crystal; symmetry; functional; result
RbMgAlS3; Cmcm; r²SCAN; "abs(CQ) for Mg 6.97 MHz; maximum magnesium nuclear quadrupole resonance (NQR) frequency 2.09 MHz; electric field gradient (EFG) Vzz at aluminum nuclei -2.83 ×10²¹ V/m²; Al quadrupolar asymmetry parameter ηQ 0.29; abs(CQ) for Al 10.0 MHz; maximum aluminum nuclear quadrupole resonance (NQR) frequency 2.96 MHz"
CaCd3I8; R-3m; r²SCAN+rVV10; formation energy -0.98 eV/atom
Ag5GaAl6; C2/m; r²SCAN; maximum ρλ over the transport axes 15.8 ×10⁻¹⁶ Ω m²
ZrCuAs2; I4/mmm; r²SCAN; "average QTAIM atomic volume of Zr 14.3 Å3; average QTAIM atomic volume of Cu 12.4 Å3; average QTAIM atomic volume of As 20.6 Å3"
Mg3ZnO4; Cm; GW (G₀W₀@r²SCAN); theoretical bandgap energy 5.38 eV
Ca2La3Ru; Immm; r²SCAN; "⟨q_Bader⟩(Ca) 0.35 e; ⟨q_Bader⟩(La) 0.42 e; ⟨q_Bader⟩(Ru) -1.97 e"
Y6BiP4; Cmcm; r²SCAN+rVV10; "elastic modulus c44 41.3 GPa; elastic modulus c55 49.1 GPa; elastic modulus c66 68.7 GPa"
W2MnB2; P4/mbm; r²SCAN; "average QTAIM atomic volume of W 13.1 Å3; average QTAIM atomic volume of Mn 9.6 Å3; average QTAIM atomic volume of B 8.7 Å3"
Ba2Au2BiAs; P-6m2; r²SCAN+rVV10; "imaginary dielectric function ε2 (interband only) at 0.5 eV 2.1; imaginary dielectric function ε2 (interband only) at 0.75 eV 5.6; imaginary dielectric function ε2 (interband only) at 1 eV 13; imaginary dielectric function ε2 (interband only) at 1.25 eV 11; imaginary dielectric function ε2 (interband only) at 1.5 eV 9.5; imaginary dielectric function ε2 (interband only) at 2 eV 19"
La4Mg3Zn; P4/mmm; r²SCAN; "R at λ = 450 nm 59 %; R at λ = 550 nm 58 %; R at λ = 633 nm 61 %; R at λ = 650 nm 61 %"
RbZnNiCl6; C2; r²SCAN+U+rVV10; me* along b 1.6 mₑ
YMgRhCu; F-43m; r²SCAN; "4d orbital population per Y atom (occupied states) 2.4; centroid of the occupied Y 4d PDOS (EF = 0) -2.49 eV; 4d orbital population per Rh atom (occupied states) 8.6; centroid of the occupied Rh 4d PDOS (EF = 0) -2.21 eV; 3d orbital population per Cu atom (occupied states) 9.8; centroid of the occupied Cu 3d PDOS (EF = 0) -3.24 eV"